DFT results

With r²SCAN+rVV10, we obtain for cubic LaSe(100)/orthorhombic PdS2(001) a smallest cross-interface atomic separation of 2.73 Å and an interfacial dipole shift of -2.47 eV. Calculations on face-centered cubic Au(111)/polar orthorhombic ZrO2(210) with r²SCAN+rVV10 yield a smallest cross-interface atomic separation of 2.23 Å and an interfacial dipole shift of 0.594 eV. With r²SCAN+rVV10, we obtain for face-centered cubic Al(100)/tetragonal NbO2(101), fit 2 a smallest cross-interface atomic separation of 1.79 Å and an interfacial dipole shift of 0.627 eV. Calculations on cubic HfN(100)/cubic GaAs(110) with r²SCAN+rVV10 yield a smallest cross-interface atomic separation of 2.64 Å and an interfacial dipole shift of -2.88 eV. Calculations on hexagonal Mg(10-11)/tetragonal MgSiAs2(100), fit 3 with r²SCAN+rVV10 yield a smallest cross-interface atomic separation of 2.57 Å and an interfacial dipole shift of -0.429 eV. Calculations on tetragonal TlInSe2(110)/cubic Si(111) with r²SCAN+rVV10 yield a smallest cross-interface atomic separation of 2.50 Å. With r²SCAN+rVV10, we obtain for cubic TiN(100)/rhombohedral KPrS2(10-14) a smallest cross-interface atomic separation of 2.72 Å and an interfacial dipole shift of 0.231 eV. With r²SCAN+rVV10, we obtain for hexagonal MoC(10-10)/hexagonal SrCuAs(10-10) a smallest cross-interface atomic separation of 1.96 Å and an interfacial dipole shift of 1.87 eV. Calculations on orthorhombic Hf3AlN(001)/cubic CdS(110) with r²SCAN+rVV10 yield a smallest cross-interface atomic separation of 2.46 Å and an interfacial dipole shift of -0.947 eV. Calculations on face-centered cubic Al(111)/orthorhombic SrCaSn(001) with r²SCAN+rVV10 yield a smallest cross-interface atomic separation of 2.88 Å and an interfacial dipole shift of 1.57 eV. Calculations on cubic ZrIr3(110)/cubic CsPbF3(110) with r²SCAN+rVV10 yield a smallest cross-interface atomic separation of 2.00 Å and an interfacial dipole shift of -0.246 eV. With r²SCAN+rVV10, we obtain for hexagonal Ti2AlC(0001)/tetragonal WO3(001) a smallest cross-interface atomic separation of 1.98 Å and an interfacial dipole shift of -1.12 eV. With r²SCAN+rVV10, we obtain for orthorhombic Ru4Si3(001)/tetragonal Ga2Te5(101) a smallest cross-interface atomic separation of 2.49 Å and an interfacial dipole shift of -0.573 eV. With r²SCAN+rVV10, we obtain for hexagonal SrAs(10-10)/cuprite Cu2O(110) a smallest cross-interface atomic separation of 2.42 Å. With r²SCAN+rVV10, we obtain for P63/mmc Hf3Al3C5(0001) on Pnnm FeSe2(010) a smallest cross-interface atomic separation of 2.37 Å and an interfacial dipole shift of -2.02 eV. Calculations on tetragonal Ba2SnO4(001)/cubic Si(100) with r²SCAN+rVV10 yield a smallest cross-interface atomic separation of 1.65 Å and an interfacial dipole shift of -3.24 eV.